Simulation summary

When Ge5Si [C2/m, No. 12] is calculated with PET-OMAD-S (machine-learned potential), the bulk modulus B is 68 GPa.

We ran r2SCAN on LiLuSe2 [R-3m, No. 166] and found that its bulk modulus B is 46 GPa.

We ran PBEsol on ZrIn2Al [I4/mmm] and found that its bulk modulus B is 95 GPa.

We ran r2SCAN+D3(BJ) on H8N2IBr [P4mm, No. 99] and found that its bulk modulus B is 14 GPa.

When PdPtAg7 [P-6, No. 174] is calculated with PET-OMAD-S (machine-learned potential), the bulk modulus B is 132 GPa.

We ran PET-OMat-S (machine-learned potential) on VW2Pd12 [I4/m, No. 87] and found that its bulk modulus B is 190 GPa.

When AgAuCu2In8 [I4/mmm] is calculated with HSE06, the bulk modulus B is 58 GPa.

When LaY2ScIn4 [R-3m, No. 166] is calculated with PET-OMAD-S (machine-learned potential), the bulk modulus B is 59 GPa.

We ran MEAM (force field) on FeCo2Ni5 [Cmmm, No. 65] and found that its bulk modulus B is 196 GPa.

We ran PBEsol on Sc4Li2AlGa3 [Amm2, No. 38] and found that its bulk modulus B is 65 GPa.

We ran PBEsol on RuSn2 [I4/mcm, No. 140] and found that its bulk modulus B is 137 GPa.

When InGaLu2O6 [C2/m, No. 12] is calculated with PBEsol, the bulk modulus B is 191 GPa.

When Rb5Cl4I [C2/m, No. 12] is calculated with PBEsol, the bulk modulus B is 15 GPa.

When Sn2Ge3SiC2 [Pm, No. 6] is calculated with PET-OMat-S (machine-learned potential), the bulk modulus B is 56 GPa.

We ran BEEF-vdW on Si8SeS3 [Cm] and found that its bulk modulus B is 29 GPa.

When Cs4MgAs2 [R-3m, No. 166] is calculated with HSE06, the bulk modulus B is 11 GPa.